Computed values

When ZrGe [F4̄3m] is calculated with GGA-PBEsol, the ΔEf is 0.29 eV/atom.